Calculated properties

β-hydrogen elimination Ru(C2H5)Cp(CO)2* → Ru(C2H4)Cp(CO)2* + H* over Ru(10-15) precovered with 8.9 NH per nm², 1.69 nm² of surface per periodic cell; optB88-vdW//rev-vdW-DF2 (remark: the same calculation in rev-vdW-DF2 missed its lab check on clean surfaces' barriers; it binds differently on the clean surface); coverage-induced shift of the transition-state energy from its clean-surface value, both relative to the gas phase 1.40 eV